First-principles data

DD-r²SCANH predicts that tetragonal Si₃P₄ [No. 121] has a DD-r2SCANH minimum direct gap minus fundamental gap of 0.21 eV.